rhombohedral Mg1 Se1 (R-3m, rhombohedral) by r²SCAN+rVV10 => average electron effective mass 0.26 m_e
CeAg2Cl8 (C2/c) by r²SCAN+rVV10 => energy above hull (E_hull) 78 meV/atom, cohesive energy per atom 3.21 eV atom⁻¹, ρ 3.58 g/cm³
triclinic Cu2 Mg1 O8 P2 (P1, triclinic) by r2SCAN meta-GGA => elastic modulus c11 183 GPa, elastic modulus c12 67.0 GPa, elastic modulus c13 64.9 GPa, elastic modulus c22 134 GPa, elastic modulus c23 59.2 GPa, elastic modulus c33 189 GPa
KSbF5 (Cm) by r2SCAN meta-GGA => first-neighbor distance r(Sb–F) 1.89 angstrom, first-neighbor distance r(K–F) 2.61 angstrom